HSE06 run on rock-salt BaSe finished: computed least direct gap = 3.04 eV [measured: smallest direct gap 3.66 eV (NaCl structure, 2 K, at X)]